First-principles data

* rock salt HfN (Fm-3m): PW91+SOC density of states at the Fermi energy 0.310 states/eV per atom, mean Fermi speed 10.45 10⁵ m/s
* Ag<sub>3</sub>In<sub>3</sub>SnSb (Pm), (010)-plane biaxial strain: +1.2%: r2SCAN strain energy per atom 1.077 meV atom⁻¹, mean in-plane stress σ<sub>∥</sub> (positive = tensile) 0.369 GPa
* PdPtTe<sub>2</sub> (Pmmm), under uniaxial strain of +3% in the [001] direction, other dimensions fixed: PBEsol average nearest-neighbor distance ⟨d<sub>NN</sub>⟩ 2.636 Å, shortest Pd–neighbor distance in the first coordination shell 2.653 Å, maximum distance from Pd to its first-shell neighbors 2.653 Å
* In<sub>4</sub>N<sub>3</sub>Cl<sub>3</sub> (Cm), (001)-plane biaxial strain: -1%: PBE strain energy per atom 0.926 meV atom⁻¹, mean in-plane stress σ<sub>∥</sub> (positive = tensile) -0.671 GPa
* cubic perovskite SrVO<sub>3</sub>, ferromagnetic (111) sheets with alternating magnetization: PBEsol (remark: doubtful) highest spin moment of any atom 0.002 Bohr magnetons
* VB<sub>2</sub> (P6/mmm), keeping the TaB<sub>2</sub> lattice: r2SCAN elastic-constant Debye temperature T<sub>D</sub> 904.2 K [observed: unstrained VB2 (P6/mmm): Debye temperature = 880 K]
* HfZrCN (R3m), (0001)-plane biaxial strain: -1.6%: MACE-MPA-0 (machine-learned potential) strain energy per atom 11.53 meV atom⁻¹, mean in-plane stress σ<sub>∥</sub> (positive = tensile) -9.601 GPa
* HfMoN<sub>2</sub> (P-6m2), (0001) plane strained biaxially by +2%, remaining dimensions unchanged: PET-MAD-S 1.6 (machine-learned potential) strain energy per atom 15.31 meV atom⁻¹, mean in-plane stress σ<sub>∥</sub> (positive = tensile) 11.39 GPa
* K<sub>2</sub>WF<sub>4</sub>Cl<sub>2</sub> (P4/mmm): MACE-MPA-0 (machine-learned potential) (remark: without LO-TO splitting) highest phonon wavenumber at q = 0 (without LO–TO splitting) 499 1/cm
* AlGa<sub>2</sub>PAs<sub>2</sub> (Imm2): HSE06@PBE calculated E<sub>gap</sub> 1.84 eV
* Sc<sub>2</sub>InN<sub>3</sub> (P-3m1): HSEsol calculated E<sub>gap</sub> 2.09 eV
* InGaTe<sub>3</sub> (P6<sub>3</sub>/mmc): SevenNet-0 (machine-learned potential) (remark: without LO-TO splitting) highest phonon wavenumber at q = 0 (without LO–TO splitting) 194 1/cm